DFT results

Rh₂RuFeLa₄Ge₈ (Cm) by PET-OMat-S (machine-learned potential) => polycrystalline transverse sound velocity 2.349 km/s, elastic Debye temperature θD 285.4 K